HISS gives Mo on Hf's site in monoclinic HfO2 in P21/c (net spin 1 μB at charge +1 and 2 μB at charge 0) (remark: the host also self-traps holes; such values missed their lab check) a vertical optical emission energy, defect to valence band, charge 0 before capture of 1.81 eV and an E_abs for hole photoemission to the valence band from q = +1 (vertical) of 4.01 eV.

DD-r2SCAN predicts that a vacancy of N in beta-Si3N4 in P63/m (on the N site with 3 Si neighbours at a mean 1.73 Å, net spin 0 μB at charge +3 and 1 μB at charge +2) (remark: one charge is never the lowest (negative U); such values missed their lab check) has an E_em for electron capture at q = +3 (vertical, if radiative) of 3.37 eV and an E_abs for hole photoemission to the valence band from q = +3 (vertical) of 3.58 eV.

r2SCAN gives platinum in an interstitial position in 4H-SiC in P6₃mc (total magnetization (μB): 0 for q = +2, 1 for q = +1) (remark: such energies were too low in their lab check) an E_em for electron capture at q = +2 (vertical, if radiative) of 1.84 eV and an E_abs for hole photoemission to the valence band from q = +2 (vertical) of 0.76 eV.

HISS gives Zn on Si's site next to interstitial Fe in diamond cubic Si in Fd-3m (net spin 4 μB at charge 0 and 3 μB at charge -1) (remark: such values missed their lab check) an E_em for electron capture at q = 0 (vertical, if radiative) of 0.37 eV, a vertical absorption energy for exciting an electron from the defect at charge -1 to the conduction band of 0.58 eV, a vertical optical emission energy, defect to valence band, charge -1 before capture of 0.84 eV and an E_abs for hole photoemission to the valence band from q = 0 (vertical) of 1.05 eV.

r2SCAN gives Ru on Al's site in alpha-Al2O3 in R-3c (net spin 1 μB at charge 0 and 0 μB at charge -1) (remark: such energies were too low in their lab check) an E_em for electron capture at q = 0 (vertical, if radiative) of 2.43 eV, a vertical absorption energy for exciting an electron from the defect at charge -1 to the conduction band of 4.53 eV, a vertical optical emission energy, defect to valence band, charge -1 before capture of 2.62 eV and an E_abs for hole photoemission to the valence band from q = 0 (vertical) of 4.72 eV.

DD-r2SCAN gives mercury at the zirconium position in m-ZrO₂ (spin magnetic moments of 1 and 0 μB in charge states +1 and 0, respectively, metastable in charge state +1) (remark: such values missed their lab check) an E_em for electron capture at q = +1 (vertical, if radiative) of 3.71 eV and a vertical absorption energy for exciting an electron from the defect at charge 0 to the conduction band of 5.62 eV.

HSE06 gives iridium at the gallium position in alpha-GaN (total magnetization (μB): 1 for q = +1, 2 for q = 0) (remark: such energies were too low in their lab check) an E_em for electron capture at q = +1 (vertical, if radiative) of 0.69 eV, a vertical absorption energy for exciting an electron from the defect at charge 0 to the conduction band of 1.90 eV, a vertical optical emission energy, defect to valence band, charge 0 before capture of 1.31 eV and an E_abs for hole photoemission to the valence band from q = +1 (vertical) of 2.53 eV.